Simulation summary

1. pristine W(110) compared to a-SiO2 with a surface OH density of 4.1 per nm², initial uptake of dichlorobis(cyclopentadienyl)hafnium after the inhibitor acetic acid (100 Pa; a layer with a one-molecule gap in each cell wherever it stays), p_precursor = 10 Pa: transition-state theory on optB88-vdW//r2SCAN+rVV10 (no better than guessing on published processes) (remark: r2SCAN+rVV10 missed its lab check on sticking probabilities; first steps on ideal surfaces, not a film's selectivity; one patch of a glass that a learned potential made; the limits are for a further step that takes 1 s or no time; the reference surface relaxed to a lower form; the slab has a lower form; this approach missed its lab check on selectivity; uptake on SiO2 may be too high; uptake on W(110) is rough) lower limit of log10 of the uptake rate on W(110) over that on SiO2 (150 °C) -19.3, upper limit of log10 of the uptake rate on W(110) over that on SiO2 (150 °C) -18.2